DFT results

MgO in Fm-3m, Tc on Mg's site, charge +2, spin 3/2, about Oh symmetry, nucleus: Mg with 6 O at 2.05 to 2.15 Å, 3.04 Å from the atom with the most spin, mean of 12 alike; DD-PBE0 on HSE06 geometries; ²⁵Mg quadrupolar coupling constant CQ -2.13 MHz; N↑ − N↓ in the atom's Voronoi cell 0.001 electrons
bare β-Si₃N₄ (101̄0) surface, intact adsorbed BCl3, adsorption density 0.76 nm⁻²; r2SCAN on r2SCAN+rVV10 geometries (remark: at best metastable, as a reacted form is lower; a bond of the surface opens); adsorption-induced vacuum level shift ΔE_vac (relative to the surface without adsorbate) -0.74 eV
SiO₂/GaN structure with polar interfaces, Si atom (bonded to 3 O at 1.56 Å; 2.1 Å from the defect's centre; 3.9 Å into the amorphous SiO2 from the interface at the Ga face (0001) of GaN) at an O vacancy (charge +2; 2.5 Å into the amorphous SiO2 from the interface at the Ga face (0001) of GaN) in a stack; PBEsol ΔSCF on HSE06 geometries (remark: atoms' shifts narrowly missed their lab check; one small model of the interface; a bond of the stack has broken; this charge may be bound only by the small cell; a final state kept from drawing electrons into an empty level; the frozen core made Si's shifts 12% too large in test molecules); Si 2p CLS vs. the same atom with the defect absent 2.39 eV; initial-state component of the Si 2p CLS vs. the same atom in the defect-free cell 2.55 eV; screening part of the defect-induced Si 2p core-level shift (same atom, with vs. without the defect) -0.16 eV
SiH₃N(CH₃)₂ on C₆H₆-covered C54 TiSi₂(111) (Si-terminated, initially 1.7 C₆H₆/nm²), slab area 1.82 × 10⁻¹⁴ cm² per cell; rev-vdW-DF2 (remark: this method missed its lab check on clean surfaces; an adsorbed state may be short-lived; the clean surface's cell may differ in width); change in adsorption energy relative to the clean surface (positive = weaker binding) -0.02 eV